Calculated properties

formula	symmetry	functional	result
C₃H₅N₅O₂	C2/c	r2SCAN+rVV10	hole mass along the a-axis 9.8 m₀; effective mass of holes in the b direction 11 m₀
HfCrNaO₄	Imma	r2SCAN+U	hole mass along the a-axis 3.0 m₀; effective mass of holes in the b direction 18 m₀; m_h* along c 28 m₀
Pu₂Br₂Cl₃	C2/m	r2SCAN+rVV10	effective mass of holes in the b direction 9.2 m₀; hole effective mass at 9° from the normal to the bc plane 30 m₀; hole mass 9° off the c-axis 47 m₀
MgSrTl₂Cl₆	R3̄	r2SCAN+rVV10	hole effective mass m_h* in the (001) plane 3.8 m₀; m_h* along c 2.0 m₀
CsScH2As2O8	P-1	r2SCAN meta-GGA	hole effective mass m_h* at 13° from the b* axis 15 m₀; hole mass 16° off the c-axis 39 m₀
Li3FeO2F2	P2/c	r2SCAN+U	hole mass 2° off the c-axis 11 m₀
MgAgK₂Br₅	Cmc2₁	r2SCAN+rVV10	hole mass along the a-axis 2.5 m₀; m_h* along c 7.2 m₀; effective mass of holes in the b direction 17 m₀
VRbFrS₃	C2/m	r2SCAN+rVV10	effective mass of holes in the b direction 1.8 m₀; m_h* along c 35 m₀